GGA-PBEsol run on Ir self-diffusion along the coincidence interface of Ir(111) with Ti-terminated TiN(111), matched at 16:13 surface cells, rotated by 13.9°, TiN strained by 0.8% and 0.8% (remark: the same calculation in r2SCAN missed its lab check; an idealized interface) finished: migration barrier of the Ir self-interstitial (along [-101]) = 3.00 eV, migration barrier of the Ir self-interstitial (along [1-21]) = 3.00 eV